First-principles data

With PET-MAD-S 1.6 (machine-learned potential), we obtain for hexagonal close-packed Al a lowest optical phonon at the zone centre (negative if imaginary) of 159.2 cm⁻¹.
With PET-OMat-S+D3(BJ) (machine-learned potential), we obtain for Na2HCl (No. 166) (+1% biaxial strain in the (10-10) plane, other dimensions held) a lowest optical phonon at the zone centre (negative if imaginary) of 131.7 cm⁻¹.
With GGA-PBEsol, we obtain for NbMoCSi (P3m1) a lowest optical phonon at the zone centre (negative if imaginary) of 175.3 cm⁻¹.
With GGA-PBEsol, we obtain for MgW (Cmmm) (-1.5% biaxial strain in the (001) plane) a lowest optical phonon at the zone centre (negative if imaginary) of 112.0 cm⁻¹.
With MACE-MPA-0 (machine-learned potential), we obtain for CdCrO4 (I41/amd) a lowest optical phonon at the zone centre (negative if imaginary) of 37.81 cm⁻¹.
Calculations on CuAu-I GaAlAs2 (+1% biaxial strain in the (001) plane) with GGA-PBEsol yield a lowest optical phonon at the zone centre (negative if imaginary) of 82.52 cm⁻¹.
With LDA, we obtain for AgO (No. 131) a lowest optical phonon at the zone centre (negative if imaginary) of 117.2 cm⁻¹.
With MACE-MPA-0 (machine-learned potential), we obtain for TaIrAl2 (No. 119) a lowest optical phonon at the zone centre (negative if imaginary) of 87.55 cm⁻¹.
Calculations on ZrTi2Cr2N5 (R3m) with PET-OMat-S (machine-learned potential) yield a lowest optical phonon at the zone centre (negative if imaginary) of 98.90 cm⁻¹.
With MACE-MPA-0 (machine-learned potential), we obtain for HfNbSn2O8 (P-4m2) a lowest optical phonon at the zone centre (negative if imaginary) of -55.93 cm⁻¹.
Calculations on wurtzite CdSe (+1.6% biaxial strain in the (11-20) plane, other dimensions held) with PET-OMAD-S (machine-learned potential) yield a lowest optical phonon at the zone centre (negative if imaginary) of 35.75 cm⁻¹.
With CHGNet 0.3.0 (machine-learned potential), we obtain for ZrWO5 (I4mm) a lowest optical phonon at the zone centre (negative if imaginary) of -176.5 cm⁻¹.